Simulation summary

* Gd3Y5O12 (space group P1): derived from displacements and Berry phases for the dielectric response (r2SCAN) mean wavenumber of the polar vibrational modes 302 cm^-1
* YFeAl4 (space group Pmma): r²SCAN enthalpy of formation -0.39 eV/atom
* Al4SiC4 (space group Pnma), temperature: 300, grain: 50: r²SCAN average LTC at room temperature excluding isotope scattering, from r2SCAN Boltzmann transport calculations 19.20 W m-1 K-1, four-phonon scattering fraction for heat-carrying modes at room temperature from the Boltzmann transport equation with r2SCAN 4.5 %, phonon mean free path at 50% cumulative lattice thermal conductivity at room temperature (BTE, r2SCAN) 79.8 nm, fraction of bulk lattice thermal conductivity retained at a grain size of 50 nm at room temperature (r2SCAN) 46 %
* Ge: r2SCAN+rVV10 crystal density 5.35 g/cc, signed distance to the hull of all other phases (positive above) -2 meV/atom, cohesive energy Ec 4.06 eV/atom [measured: density 5.3267 g/cm³ (diamond, 300 K), cohesive energy 3.9 eV per atom (diamond)]
* B2 PdBe, (100) surface: r²SCAN specific surface energy 1.86 J/m^2
* Cu3SiO5 (space group C2/m): r2SCAN+U volume 11.6 A^3/atom
* InSn4Te5 (space group I4/m): r²SCAN volume 31.9 A^3/atom
* Mn3Co8Si5 (space group Pm-3m): phonons alone in PBEsol, with the spins held in order, at 300 K electron MFP for e-ph scattering ℓe-ph(300 K) 12.9 nm, ρph(300 K) 16.73 μΩ-cm